{"formula": "RbLiCrO4", "sg": "P63", "xc": "GGA-PBEsol", "shear modulus (Hill average) [GPa]": 15.27, "Young's modulus (Hill average) [GPa]": 39.11, "elastic constant C11 [GPa]": 43.71, "elastic constant C12 [GPa]": 19.82, "elastic constant C13 [GPa]": 20.36}